r²SCAN+SOC predicts that Cu2HgGeS3Te(010) surface (space group Cm, no. 8) (4.0 Å film) has an EA of 4.2 eV.

rev-vdW-DF2 predicts that a bismuth-on-titanium substitution (site 2 of 2) in TaTi2SnSe8 (space group P3m1, no. 156) (16.7% Bi) has a DOS near E_F (about ±0.4 eV) of 0.366 states/eV per atom.

HSE06@PBE predicts that tetragonal YOCl (space group P4/nmm, no. 129) has a calculated minimum vertical band gap of 6.652 eV.

PET-OMAD-S (machine-learned potential) predicts that Br substituting for Cl (site 2 of 3) in β-Y2NCl3 (space group C2/m) (1 in 18) has a substitution energy of 0.5 eV.